Computed values

| compound | case | functional | remark | result |
|---|---|---|---|---|
| amorphous ternary oxide containing indium and zinc in a mole ratio of 1 to 3 | Zn atom (with a share of the trapped electrons; neighbours O at 1.98, 2.05 and 2.10 Å; nearest metal Zn at 2.45 Å; 4.29 Å from the defect) at interstitial H (charge -1; as a hydroxyl; nearest metals Zn at 2.4 Å, Zn at 2.4 Å, Zn at 2.7 Å, Zn at 2.8 Å and Zn at 2.9 Å) | HSE06 on r2SCAN geometries | such values missed their lab check; a learned potential made the glass; it may ionize in a larger cell; metals trap two of the electrons, and in HSE06 such forms are almost never as stable as charge +1; includes a lasting rearrangement of the glass | electric quadrupole interaction constant C_Q(⁶⁷Zn) 44.5 MHz; EFG tensor asymmetry 0.15 |
| amorphous ternary oxide containing gallium and zinc in a mole ratio of 1 to 2 | Zn atom (with a share of the trapped electrons; neighbours O at 1.97, 2.05 and 2.22 Å; nearest metal Zn at 2.34 Å; 2.39 Å from the defect) at interstitial H (charge -1; as a hydroxyl; nearest metals Zn at 2.2 Å, Zn at 2.4 Å, Zn at 2.4 Å, Zn at 2.4 Å and Zn at 2.7 Å) | HSE06 on r2SCAN geometries | such values missed their lab check; a learned potential made the glass; metals trap two of the electrons, and in HSE06 such forms are almost never as stable as charge +1; includes a lasting rearrangement of the glass; the sign means little, as η is near 1 | electric quadrupole interaction constant C_Q(⁶⁷Zn) 26.9 MHz; EFG tensor asymmetry 0.95 |
| amorphous In-Ga-Zn oxide (In:Ga:Zn = 3:2:1) | Zn atom (bonded to 5 O at 1.98 to 2.29 Å), defect-free, quenched sample 5 | HSE06 on r2SCAN geometries | such values missed their lab check; a learned potential made the glass | electric quadrupole interaction constant C_Q(⁶⁷Zn) -12.5 MHz |
| amorphous InGaZnO4 (cooled at 270 K/ps) | Zn atom (neighbours O at 1.91, 1.99 and 2.03 Å; H at 1.70 Å; nearest metal Zn at 2.87 Å; 1.7 Å from the defect) at an O vacancy holding one H (charge -1; as H on metal; the missing O was bonded to 1 In, 1 Ga and 2 Zn; nearest metals Ga at 1.7 Å, Zn at 1.9 Å, In at 2.1 Å, Zn at 2.2 Å and Zn at 3.4 Å) | r2SCAN meta-GGA | such values missed their lab check; a learned potential made the glass; metals trap two of the electrons, and in HSE06 such forms are almost never as stable as charge +1 | electric quadrupole interaction constant C_Q(⁶⁷Zn) 20.4 MHz; EFG tensor asymmetry 0.54 |